Computed values

Compound	Space group	Method	Result
Ba2CoSbO6	No. 12	r2SCAN+U	average Ba Bader charge 1.62 e; average Co Bader charge 1.60 e; average Sb Bader charge 2.97 e; average O Bader charge -1.30 e
C13H9NO3	No. 2	r2SCAN+rVV10	average H Bader charge 0.09 e
Sr2Ca	No. 164	r2SCAN meta-GGA	average Ca Bader charge -0.65 e
La2CuCoO6	No. 14	r2SCAN+U	average La Bader charge 2.17 e; average Cu Bader charge 1.37 e; average Co Bader charge 1.71 e; average O Bader charge -1.24 e
CoPd12Cu3	P4/mmm	r2SCAN meta-GGA	average Co Bader charge 0.62 e; average Pd Bader charge -0.13 e; average Cu Bader charge 0.31 e
NiRh6Ga5	Immm	r2SCAN meta-GGA	average Ni Bader charge 0.29 e; average Rh Bader charge -0.61 e; average Ga Bader charge 0.68 e
Y2CoZn16	No. 160	r2SCAN meta-GGA	average Y Bader charge 1.63 e; average Co Bader charge -0.16 e; average Zn Bader charge -0.19 e
KAuNpS3	No. 63	r2SCAN+rVV10	average K Bader charge 0.83 e; average Au Bader charge -0.02 e; average Np Bader charge 2.00 e; average S Bader charge -0.94 e
CoPdPtAu	No. 99	r2SCAN meta-GGA	average Co Bader charge 0.61 e; average Pd Bader charge -0.19 e; average Pt Bader charge -0.36 e; average Au Bader charge -0.07 e
Rb2KPdO2	No. 58	r2SCAN+rVV10	average Rb Bader charge 0.77 e; average K Bader charge 0.82 e; average Pd Bader charge 0.05 e; average O Bader charge -1.20 e
Ra3Yb2O5Te	No. 123	r2SCAN meta-GGA	average Ra Bader charge 1.52 e; average Yb Bader charge 2.04 e; average O Bader charge -1.45 e; average Te Bader charge -1.40 e
LiPuNS	No. 166	r2SCAN meta-GGA	average Li Bader charge 0.87 e; average Pu Bader charge 2.06 e; average N Bader charge -1.47 e; average S Bader charge -1.46 e